According to r2SCAN+rVV10, Ba5GeSb2 [Pnma] has a heat of formation of -1.09 eV per atom. According to r2SCAN meta-GGA, Cs2ZrI6O18 [R-3] has a heat of formation of -0.95 eV per atom.